amorphous HfO2 with 6.7×10¹⁴ OH/cm², reaction O-H* + HfCp(NMe2)3 → O-Hf(C5H5)(NMe2)2* + HNMe2 (HfCp(NMe2)3 = (cyclopentadienyl)tris(dimethylamido)hafnium) at a full inhibitor layer of octylphosphonic acid (bound by OctPO3H2 + OH* → PC8H17O3* + H* + H2O; 5.0 per nm²), less one molecule per cell,, 1.19 nm² of surface per supercell
functional: HSE06-D3(BJ)//r2SCAN+rVV10
remark: not checked against measurements; from a constrained structure, not a true saddle; one patch of a glass that a learned potential made; the reference layer relaxed to a lower form
transition-state level, with the zero of energy at the separated reactants: 7.00 eV
activation barrier from the adsorbed state: 7.74 eV
change in transition-state energy due to the inhibitor (inhibited − uninhibited, most favorable site on each): 8.74 eV

bare W(110), H2 adsorbed on a full inhibitor layer of N,N-dimethylaniline (bound by PhNMe2 → C8H10N* + ½ H2; 2.0 per nm²), 1.48 nm² cell
functional: transition-state theory on rev-vdW-DF2//r2SCAN+rVV10
remark: r2SCAN+rVV10 missed its lab check on layers' densities and losses
decadic logarithm of the molecular desorption rate constant in s⁻¹ at 250 °C: 13.0
decadic logarithm of the molecular desorption rate constant in s⁻¹ at 350 °C: 13.0
decadic logarithm of the molecular desorption rate constant in s⁻¹ at 450 °C: 12.9

clean copper (111) surface, reaction Hf(OiPr)4 → C12H27HfO4* + H* (by C-H scission; Hf(OiPr)4 = tetraisopropoxohafnium) at a full inhibitor layer of acetic acid (bound by AcOH → C2H3O2* + ½ H2; 6.7 per nm²), less one molecule per cell,, 1.48 nm² of surface per supercell
functional: r2SCAN+rVV10
remark: not checked against measurements; the inhibitors move aside, over an unknown barrier
transition-state level, with the zero of energy at the separated reactants: -0.22 eV
activation barrier from the adsorbed state: 0.69 eV
change in transition-state energy due to the inhibitor (inhibited − uninhibited, most favorable site on each): 0.81 eV
final-state energy with products adsorbed, relative to reactants at infinite separation: -0.87 eV

a-SiO2/O-Ru(EtCp)* with 4.1 OH nm⁻², formed via O-H* + Ru(EtCp)(NC4H4) → O-Ru(EtCp)* + pyrrole, reaction Ru(EtCp)* + H2 → RuH(EtCp)* + H* (with that H on an atom that held the fragment), lateral cell area 1.45 nm², under 10 Pa of gas
functional: transition-state theory on r2SCAN+rVV10
remark: not checked against measurements; no saddle was found; one patch of a glass that a learned potential made; the precursor's own reaction is doubtful; the slab has a lower form
log₁₀ of the forward reaction rate per surface site (s⁻¹) at 250 °C, back reaction ignored: -2.9

Mo(110)-(2×1)-O (0.5 ML, threefold hollow sites), reaction Hf(NMe2)4 → HfC6H18N3* + C2H6N* (Hf(NMe2)4 = tetrakis(dimethylamido)hafnium) at a full inhibitor layer of aniline (bound by aniline → C6H6N* + ½ H2; 3.9 per nm²), 1.82 nm² of surface per supercell
functional: rev-vdW-DF2//r2SCAN+rVV10
remark: not checked against measurements; from a constrained structure, not a true saddle; the inhibitors move aside, over an unknown barrier
transition-state level, with the zero of energy at the separated reactants: 3.93 eV
activation barrier from the adsorbed state: 4.59 eV

native oxide of Co metal (wurtzite CoO(0001) model, 5.7 bridging OH groups per nm²), (1,3-cyclohexadiene)(p-cymene)ruthenium adsorbed, 1.40 nm² of surface per supercell
functional: transition-state theory on rev-vdW-DF2//r2SCAN+rVV10
remark: not checked against measurements; this method nearly closes the oxide's gap
molecular desorption activation energy from the local Arrhenius slope at 250 °C: 0.86 eV
decadic logarithm of the molecular desorption rate constant in s⁻¹ at 150 °C: 8.5
decadic logarithm of the molecular desorption rate constant in s⁻¹ at 250 °C: 10.5
decadic logarithm of the molecular desorption rate constant in s⁻¹ at 350 °C: 11.8
decadic logarithm of the molecular desorption rate constant in s⁻¹ at 450 °C: 12.7

clean ruthenium (0001) surface, reaction Ru(tmm)(CO)3 → Ru(tmm)(CO)2* + CO* (Ru(tmm)(CO)3 = tricarbonyl(trimethylenemethane)ruthenium) at a full inhibitor layer of 1-hexene (bound by BuCHCH2 → C6H11* + ½ H2; 4.4 per nm²), 1.57 nm² of surface per supercell
functional: optB88-vdW//r2SCAN+rVV10
remark: not checked against measurements; an unconfirmed saddle; the inhibitors move aside, over an unknown barrier; the top may be a constrained point on the way into the layer
transition-state level, with the zero of energy at the separated reactants: 0.26 eV
activation barrier from the adsorbed state: 0.99 eV
change in transition-state energy due to the inhibitor (inhibited − uninhibited, most favorable site on each): 3.41 eV

Si(110), with one H on each top Si atom, bis(cyclopentadienyl)ruthenium adsorbed, 1.25 nm² cell
functional: HSE06-D3(BJ)//r2SCAN+rVV10
remark: not checked against measurements
molecular E_ads, negative for exothermic adsorption: -0.53 eV

hydroxylated monoclinic ZrO2 (-111) surface with a bridging OH density of 4.5 nm⁻², MoCl5 adsorbed on a full inhibitor layer of butanal (bound by butanal + H* → C4H9O*; 3.0 per nm²), less one molecule per cell,, 1.33 nm² of surface per supercell
functional: optB88-vdW//r2SCAN+rVV10
remark: not checked against measurements
molecular E_ads, negative for exothermic adsorption: -1.63 eV

amorphous Al2O3 with 7.2 OH per nm², bis(acetylacetonato)dioxomolybdenum adsorbed on a full inhibitor layer of acetic acid (bound by AcOH + OH* → C2H3O2* + H2O; 5.4 per nm²), 1.11 nm² cell
functional: r2SCAN+rVV10
remark: crowded by its periodic images; one patch of a glass that a learned potential made; the reference layer relaxed to a lower form; the slab has a lower form
minimum interatomic distance between H of the adsorbed molecule and O of the inhibitor layer: 2.21 angstrom
vertical position of the precursor's Mo atom relative to the topmost non-hydrogen atom of the unperturbed layer, positive above: 1.8 angstrom
net Bader charge on the adsorbed molecule: -0.01 e

disordered RuO2 layer on Ru(0001), with 3.8 OH per nm² (a model of ruthenium's native oxide), reaction O-H* + Ta(NMe2)5 → O-Ta(NMe2)4* + HNMe2 (Ta(NMe2)5 = pentakis(dimethylamido)tantalum), 1.57 nm² cell, gas at 10 Pa
functional: transition-state theory on optB88-vdW//r2SCAN+rVV10
remark: r2SCAN+rVV10 missed its lab check on sticking probabilities; a structure isn't fully relaxed; its electronic state is in doubt; one patch of a glass that a learned potential made
log k_b (base 10, backward reaction, s⁻¹) at 250 °C: 9.9
log10 of the probability of reaction per gas-surface collision at 250 °C: 0.0

amorphous Ta2O5 with 4.7 OH per nm², reaction O-H* + MoCp2H2 → O-MoH(C5H5)2* + H2 (MoCp2H2 = bis(cyclopentadienyl)dihydridomolybdenum), 1.27 nm² cell, gas at 10 Pa
functional: transition-state theory on r2SCAN+rVV10
remark: this method missed its lab check on sticking probabilities; a lower path may exist; a structure isn't fully relaxed; one patch of a glass that a learned potential made; the slab has a lower form
log10 of the net rate per site in s⁻¹ at 150 °C, ignoring competing reactions: -3.3
log10 of the net rate per site in s⁻¹ at 250 °C, ignoring competing reactions: -2.0
log10 of the net rate per site in s⁻¹ at 350 °C, ignoring competing reactions: -1.8
log10 of the net rate per site in s⁻¹ at 450 °C, ignoring competing reactions: -1.6

amorphous MoO3 with 4.1 OH per nm² (a model of molybdenum's native oxide), reaction C4H10O3P* + H2 → BuPO3H2 + H* at a full inhibitor layer of butylphosphonic acid (bound by BuPO3H2 + OH* → PC4H10O3* + H2O; 3.4 per nm²), 1.46 nm² cell, gas at 10 Pa
functional: transition-state theory on optB88-vdW//r2SCAN+rVV10
remark: r2SCAN+rVV10 missed its lab check on layers' densities and losses; an upper limit; from a constrained structure, not a true saddle; one patch of a glass that a learned potential made; the reference surface relaxed to a lower form; with estimated vibrations
activation energy for reaction out of the adsorbed state from the Arrhenius equation at 250 °C: 1.50 eV
log10(k/s⁻¹) from the adsorbed state at 250 °C: -2.8
log10 of the probability of reaction per gas-surface collision at 250 °C: -16.5

clean cobalt (0001) surface, reaction Ru(acac)3 → C15H20O6Ru* + H* (by C-H scission; Ru(acac)3 = tris(acetylacetonato)ruthenium), 1.47 nm² of surface per supercell
functional: RPBE//r2SCAN+rVV10
remark: not checked against measurements
final-state energy with products adsorbed, relative to reactants at infinite separation: 2.65 eV

bare (100) face of TiN, reaction [C6H6N]* + AlHMe2 → Me* + [C6H6N]AlHMe* (AlHMe2 = hydridodimethylaluminium) at a full inhibitor layer of aniline (bound by aniline → C6H6N* + ½ H2; 4.5 per nm²), less one molecule per cell,, 1.78 nm² of surface per supercell
functional: r2SCAN+rVV10
remark: not checked against measurements
ΔE, separated reactants → separated products: 1.38 eV

bare (100) face of TiC, reaction Ru(tmm)(CO)3 → Ru(tmm)(CO)2* + CO* (Ru(tmm)(CO)3 = tricarbonyl(trimethylenemethane)ruthenium) at a full inhibitor layer of butanethiol (bound by BuSH → C4H9S* + H*; 2.5 per nm²), less one molecule per cell,, 1.21 nm² of surface per supercell
functional: rev-vdW-DF2//r2SCAN+rVV10
remark: not checked against measurements
transition-state level, with the zero of energy at the separated reactants: -0.47 eV
activation barrier from the adsorbed state: 0.92 eV
change in transition-state energy due to the inhibitor (inhibited − uninhibited, most favorable site on each): 0.00 eV
final-state energy with products adsorbed, relative to reactants at infinite separation: -0.45 eV

Si0.5Ge0.5(100) with OH on each dimer's Si and H on its Ge, on alternate sides of the row, reaction Ge-H* + Ru(EtCp)2 → Ge-Ru(EtCp)* + EtCpH (Ru(EtCp)2 = bis(ethylcyclopentadienyl)ruthenium) at a full inhibitor layer of (dimethylamino)trimethylsilane (bound by SiMe3(NMe2) + H* → SiC3H9* + C2H7N; 3.3 per nm²), 1.22 nm² of surface per supercell
functional: r2SCAN+rVV10
remark: not checked against measurements; a structure isn't fully relaxed; from a constrained structure, not a true saddle; one random arrangement of the alloy
transition-state level, with the zero of energy at the separated reactants: 6.04 eV
activation barrier from the adsorbed state: 6.60 eV
change in transition-state energy due to the inhibitor (inhibited − uninhibited, most favorable site on each): 4.93 eV

bare Ru(0001) versus α-cristobalite SiO2(101) with 4.9 Cl per nm², initial uptake of bis(cyclopentadienyl)ruthenium with no inhibitor, precursor at 10 Pa
functional: transition-state theory on rev-vdW-DF2//r2SCAN+rVV10 (no better than guessing on published processes)
remark: this method missed its lab check on sticking probabilities; first steps on ideal surfaces, not a film's selectivity; the limits are for a further step that takes 1 s or no time; this approach missed its lab check on selectivity; uptake on Ru(0001) may be too high
lower limit of log10 of the uptake rate on Ru(0001) over that on chlorinated cristobalite (150 °C): 70.1
lower limit of log10 of the uptake rate on Ru(0001) over that on chlorinated cristobalite (250 °C): 57.6
lower limit of log10 of the uptake rate on Ru(0001) over that on chlorinated cristobalite (350 °C): 49.1
upper limit of log10 of the uptake rate on Ru(0001) over that on chlorinated cristobalite (150 °C): 75.4
upper limit of log10 of the uptake rate on Ru(0001) over that on chlorinated cristobalite (250 °C): 64.1
upper limit of log10 of the uptake rate on Ru(0001) over that on chlorinated cristobalite (350 °C): 56.4

hydroxylated hexagonal La2O3(0001) (10.0 OH/nm²), reaction C4H9S* + H* → BuSH at a full inhibitor layer of butanethiol (bound by BuSH + OH* → C4H9S* + H2O; 5.8 per nm²), 1.20 nm² of surface per supercell
functional: transition-state theory on ωB97M-V//r2SCAN+rVV10
remark: r2SCAN+rVV10 missed its lab check on layers' densities and losses; the slab has a lower form; the surface has many forms, and lower ones may exist
forward Arrhenius activation energy at 250 °C: 0.87 eV
log10 of the first-order rate constant of the forward reaction in s⁻¹ at 250 °C: 4.5
log k_b (base 10, backward reaction, s⁻¹) at 250 °C: 11.0
E_a,des of the gaseous product at 250 °C (Arrhenius): 0.96 eV
log10 k in s⁻¹ for the product desorption step at 250 °C: 8.6

bare TiSi2(001) in the C54 phase, reaction Ru(PhEt)(Et-chd) → C16H21Ru* + H* (by C-H scission, with further changes of bonds; Ru(PhEt)(Et-chd) = (1-ethyl-1,4-cyclohexadiene)(ethylbenzene)ruthenium), lateral cell area 1.57 nm², under 10 Pa of gas
functional: transition-state theory on rev-vdW-DF2//r2SCAN+rVV10
remark: this method missed its lab check on sticking probabilities; a lower path may exist; crowded by its periodic images; other bonds change too; the slab has a lower form
log k_b (base 10, backward reaction, s⁻¹) at 250 °C: 10.9
log10 of the probability of reaction per gas-surface collision at 250 °C: 0.0